DFT results

Formula, System, Method, Remark, "R(In-Ge) in the transition-state geometry, new bond [Å]", "R(Cl-Ge) in the transition-state geometry, new bond [Å]", "R(In-Cl) in the transition-state geometry, bond broken [Å]", Lower limit of the transition-state imaginary frequency [cm⁻¹]
"clean Ge(111)-2x2, adatom model", "reaction InCl3(g) → InCl2* + Cl* (dissociative adsorption; InCl2 goes to the Ge rest atom and Cl to the Ge adatom) at an adatom and the nearest rest atom (bare Ge and bare Ge), lateral cell area of 1.66 nm²", r²SCAN+rVV10, the saddle may be that of another motion, 2.59, 2.21, 4.09, 30